First-principles data

r²SCAN with half a core hole run on a-In-Zn-O (cation ratio In:Zn = 1:1), random O atom, pristine (remark: such values missed their lab check; a learned potential made the glass) finished: centroid of the O K-edge X-ray absorption spectrum from 528 to 548 eV, broadened by 1 eV, aligned to the experimental peak of ZnO and averaged over the 10 O sites coordinated by 2 In and 2 Zn = 538.63 eV, centroid of the O K-edge X-ray absorption spectrum from 528 to 548 eV, broadened by 1 eV, aligned to the experimental peak of ZnO and averaged over the 9 O sites coordinated by 3 In and 1 Zn = 538.35 eV, mean O K-edge centroid energy for O bonded to 4 In (4 sites, 528–548 eV window, 1 eV broadening, calibrated against the experimental ZnO peak) = 538.20 eV, centroid of the O K-edge X-ray absorption spectrum from 528 to 548 eV, broadened by 1 eV, aligned to the experimental peak of ZnO and averaged over the 4 O sites coordinated by 1 In and 3 Zn = 538.62 eV
r²SCAN with half a core hole run on amorphous InGaZnO4 of low density (4.75 g/cm³), hydroxyl's O at interstitial H (charge +1) (remark: such values missed their lab check; a learned potential made the glass; some sites include a lasting rearrangement of the glass) finished: centroid of the O K-edge X-ray absorption spectrum from 528 to 548 eV, broadened by 1 eV, aligned to the experimental peak of ZnO and averaged over the 3 O sites coordinated by 2 In and 1 Zn = 539.59 eV, centroid of the O K-edge X-ray absorption spectrum from 528 to 548 eV, broadened by 1 eV, aligned to the experimental peak of ZnO and averaged over the 6 O sites coordinated by 1 In and 2 Zn = 540.02 eV, E_onset(defect) − E_onset(defect-free) for the O K edge of the same atom, averaged over 16 sites = 2.19 eV, O K-edge absorption onset shift relative to the same atom without the defect, minimum over 16 sites = 1.38 eV, displacement of the oxygen K-edge absorption threshold energy from the same atom's defect-free value, maximum over 16 sites = 3.21 eV, standard deviation (1σ) of the O K-edge absorption onset shift over 16 sites = 0.50 eV
r²SCAN with half a core hole run on amorphous In-Ga-Zn oxide (In:Ga:Zn = 5:1:6), O atom (of those within 4 Å) whose 1s level changes most at an O vacancy (charge +2) (remark: such values missed their lab check; a learned potential made the glass; some sites aren't minima in HSE06; some sites include a lasting rearrangement of the glass) finished: O K-edge XANES centroid energy (max. of 16 sites, range 528–548 eV, broadening 1 eV, calibrated to the expt. ZnO peak) = 539.11 eV, 1σ of the O K-edge XANES centroid (N = 16 sites) = 0.32 eV, E_onset(defect) − E_onset(defect-free) for the O K edge of the same atom, averaged over 16 sites = -0.48 eV, O K-edge absorption onset shift relative to the same atom without the defect, minimum over 16 sites = -1.03 eV, displacement of the oxygen K-edge absorption threshold energy from the same atom's defect-free value, maximum over 16 sites = -0.04 eV, standard deviation (1σ) of the O K-edge absorption onset shift over 16 sites = 0.31 eV
LAK with a full core hole on r²SCAN geometries run on amorphous In-Zn oxide (In:Zn = 1:3), O atom (of those within 4 Å) whose 1s level changes most at an O vacancy (charge +2) (remark: such values missed their lab check; a learned potential made the glass; some sites include a lasting rearrangement of the glass) finished: centroid of the O K-edge X-ray absorption spectrum from 528 to 548 eV, broadened by 1 eV, aligned to the experimental peak of ZnO and averaged over the 6 O sites coordinated by 1 In and 3 Zn = 538.51 eV, mean O K-edge centroid energy for O bonded to 4 Zn (3 sites, 528–548 eV window, 1 eV broadening, calibrated against the experimental ZnO peak) = 538.45 eV, E_onset(defect) − E_onset(defect-free) for the O K edge of the same atom, averaged over 16 sites = -0.29 eV, O K-edge absorption onset shift relative to the same atom without the defect, minimum over 16 sites = -1.20 eV, displacement of the oxygen K-edge absorption threshold energy from the same atom's defect-free value, maximum over 16 sites = 0.44 eV, standard deviation (1σ) of the O K-edge absorption onset shift over 16 sites = 0.43 eV
r²SCAN with a full core hole run on amorphous In-Ga-Zn-O (In:Ga:Zn = 5:1:3), O atom (of those within 4 Å) whose 1s level changes most at an O vacancy (charge +2) (remark: such values missed their lab check; a learned potential made the glass; some sites aren't minima in HSE06; some sites include a lasting rearrangement of the glass) finished: centroid of the O K-edge X-ray absorption spectrum between 528 and 548 eV, broadened by 1 eV, aligned to the experimental peak of ZnO and averaged over 16 sites = 538.36 eV, O K-edge NEXAFS centroid position over 528–548 eV, lowest among 16 sites, after broadening by 1 eV and aligning to the peak measured for ZnO = 537.89 eV, O K-edge XANES centroid energy (max. of 16 sites, range 528–548 eV, broadening 1 eV, calibrated to the expt. ZnO peak) = 538.78 eV, 1σ of the O K-edge XANES centroid (N = 16 sites) = 0.28 eV, centroid of the O K-edge X-ray absorption spectrum from 528 to 548 eV, broadened by 1 eV, aligned to the experimental peak of ZnO and averaged over the 3 O sites coordinated by 2 In and 2 Zn = 538.45 eV, centroid of the O K-edge X-ray absorption spectrum from 528 to 548 eV, broadened by 1 eV, aligned to the experimental peak of ZnO and averaged over the 4 O sites coordinated by 3 In and 1 Zn = 538.17 eV
r²SCAN with a full core hole run on amorphous In-Ga-Zn oxide (In:Ga:Zn = 2:1:1), O atom (of those within 4 Å) whose 1s level changes most at an O vacancy (charge +2) (remark: such values missed their lab check; a learned potential made the glass; some sites aren't minima in HSE06; some sites include a lasting rearrangement of the glass) finished: O K-edge XANES centroid energy (max. of 16 sites, range 528–548 eV, broadening 1 eV, calibrated to the expt. ZnO peak) = 539.03 eV, 1σ of the O K-edge XANES centroid (N = 16 sites) = 0.31 eV, E_onset(defect) − E_onset(defect-free) for the O K edge of the same atom, averaged over 16 sites = -0.13 eV, O K-edge absorption onset shift relative to the same atom without the defect, minimum over 16 sites = -1.05 eV, displacement of the oxygen K-edge absorption threshold energy from the same atom's defect-free value, maximum over 16 sites = 0.41 eV, standard deviation (1σ) of the O K-edge absorption onset shift over 16 sites = 0.38 eV
r²SCAN with a full core hole run on a-In-Ga-O (cation ratio In:Ga = 1:1), O atom (of those within 4 Å) whose 1s level changes most at an O vacancy (charge 0) (remark: such values missed their lab check; a learned potential made the glass; some sites may ionize in a larger cell; some sites aren't minima in HSE06; some sites include a lasting rearrangement of the glass) finished: O K-edge XANES centroid energy (max. of 16 sites, range 528–548 eV, broadening 1 eV, calibrated to the expt. ZnO peak) = 539.24 eV, 1σ of the O K-edge XANES centroid (N = 16 sites) = 0.36 eV, E_onset(defect) − E_onset(defect-free) for the O K edge of the same atom, averaged over 16 sites = -0.25 eV, O K-edge absorption onset shift relative to the same atom without the defect, minimum over 16 sites = -0.61 eV, displacement of the oxygen K-edge absorption threshold energy from the same atom's defect-free value, maximum over 16 sites = 0.21 eV, standard deviation (1σ) of the O K-edge absorption onset shift over 16 sites = 0.26 eV
r²SCAN with half a core hole run on amorphous In-Ga-Zn oxide (In:Ga:Zn = 4:2:3), O atom (of those within 4 Å) whose 1s level changes most at an O vacancy (charge +2) (remark: such values missed their lab check; a learned potential made the glass; some sites aren't minima in HSE06; some sites include a lasting rearrangement of the glass) finished: O K-edge XANES centroid energy (max. of 16 sites, range 528–548 eV, broadening 1 eV, calibrated to the expt. ZnO peak) = 539.38 eV, 1σ of the O K-edge XANES centroid (N = 16 sites) = 0.46 eV, E_onset(defect) − E_onset(defect-free) for the O K edge of the same atom, averaged over 16 sites = -0.08 eV, O K-edge absorption onset shift relative to the same atom without the defect, minimum over 16 sites = -0.92 eV, displacement of the oxygen K-edge absorption threshold energy from the same atom's defect-free value, maximum over 16 sites = 0.66 eV, standard deviation (1σ) of the O K-edge absorption onset shift over 16 sites = 0.44 eV
LAK with a full core hole on r²SCAN geometries run on amorphous In-Ga-Zn oxide (In:Ga:Zn = 1:1:4), O atom (of those within 4 Å) whose 1s level changes most at an O vacancy (charge +2) (remark: such values missed their lab check; a learned potential made the glass; some sites include a lasting rearrangement of the glass) finished: centroid of the O K-edge X-ray absorption spectrum between 528 and 548 eV, broadened by 1 eV, aligned to the experimental peak of ZnO and averaged over 16 sites = 538.37 eV, O K-edge NEXAFS centroid position over 528–548 eV, lowest among 16 sites, after broadening by 1 eV and aligning to the peak measured for ZnO = 537.79 eV, O K-edge XANES centroid energy (max. of 16 sites, range 528–548 eV, broadening 1 eV, calibrated to the expt. ZnO peak) = 538.83 eV, 1σ of the O K-edge XANES centroid (N = 16 sites) = 0.24 eV, O K-edge XAS centroid (528–548 eV, 1 eV broadening, calibrated to the measured ZnO peak, averaged over the 4 O sites bonded to 1 In, 1 Ga and 1 Zn) = 538.42 eV, mean O K-edge centroid energy for O bonded to 4 Zn (3 sites, 528–548 eV window, 1 eV broadening, calibrated against the experimental ZnO peak) = 538.42 eV
r²SCAN with a full core hole run on amorphous In-Ga-Zn-O (In:Ga:Zn = 1:2:1), random O atom, pristine (remark: such values missed their lab check; a learned potential made the glass) finished: O K-edge XANES centroid energy (max. of 32 sites, range 528–548 eV, broadening 1 eV, calibrated to the expt. ZnO peak) = 539.09 eV, 1σ of the O K-edge XANES centroid (N = 32 sites) = 0.29 eV, centroid of the O K-edge X-ray absorption spectrum from 528 to 548 eV, broadened by 1 eV, aligned to the experimental peak of ZnO and averaged over the 3 O sites coordinated by 2 Ga and 1 Zn = 538.65 eV, centroid of the O K-edge X-ray absorption spectrum from 528 to 548 eV, broadened by 1 eV, aligned to the experimental peak of ZnO and averaged over the 4 O sites coordinated by 2 In and 1 Ga = 538.47 eV, O K-edge XAS centroid (528–548 eV, 1 eV broadening, calibrated to the measured ZnO peak, averaged over the 4 O sites bonded to 2 In, 1 Ga and 1 Zn) = 538.68 eV, centroid of the O K-edge X-ray absorption spectrum from 528 to 548 eV, broadened by 1 eV, aligned to the experimental peak of ZnO and averaged over the 5 O sites coordinated by 1 In and 2 Ga = 538.47 eV
r²SCAN with a full core hole run on a-In-Ga-O (cation ratio In:Ga = 3:1), hydroxyl's O at interstitial H (charge +1) (remark: such values missed their lab check; a learned potential made the glass; some sites aren't minima in HSE06; some sites include a lasting rearrangement of the glass) finished: centroid of the O K-edge X-ray absorption spectrum between 528 and 548 eV, broadened by 1 eV, aligned to the experimental peak of ZnO and averaged over 16 sites = 539.34 eV, O K-edge NEXAFS centroid position over 528–548 eV, lowest among 16 sites, after broadening by 1 eV and aligning to the peak measured for ZnO = 538.91 eV, O K-edge XANES centroid energy (max. of 16 sites, range 528–548 eV, broadening 1 eV, calibrated to the expt. ZnO peak) = 540.26 eV, 1σ of the O K-edge XANES centroid (N = 16 sites) = 0.36 eV, centroid of the O K-edge X-ray absorption spectrum from 528 to 548 eV, broadened by 1 eV, aligned to the experimental peak of ZnO and averaged over the 4 O sites coordinated by 2 In and 1 Ga = 539.58 eV, mean O K-edge centroid energy for O bonded to 3 In (9 sites, 528–548 eV window, 1 eV broadening, calibrated against the experimental ZnO peak) = 539.22 eV